DFT results

Q: What does TASK give for H interstitial (H_i) near the interface, o-Hf0.5Zr0.5O2(100) on a-Al2O3 (6.4 Å into the orthorhombic Hf0.5Zr0.5O2 from interface 1, bonded to 1 O at charge +1, bonded to 1 Hf + 2 Zr at charge -1) (remark: one site in one model; a metastable level in HSE06; the H stays a proton, with its electrons on the stack's own atoms; the same calculation in HSE06 missed its lab check)?
A: The transition level above valence band of orthorhombic Hf0.5Zr0.5O2 (+1/0) is 4.83 eV and the transition level above valence band of orthorhombic Hf0.5Zr0.5O2 (0/-1) is 1.93 eV.

Task: estimate the hybrid DFT (HSE06) result for an O vacancy with added N near the interface of orthorhombic Hf0.5Zr0.5O2(100) on amorphous SiO2 (0.7 Å into the orthorhombic Hf0.5Zr0.5O2 from interface 1) (remark: one site in one model; the defect moves or rebonds away from this site; includes a wider rearrangement of the stack; this method missed its lab check).
Answer: transition level above valence band of orthorhombic Hf0.5Zr0.5O2 (+3/+1) 2.45 eV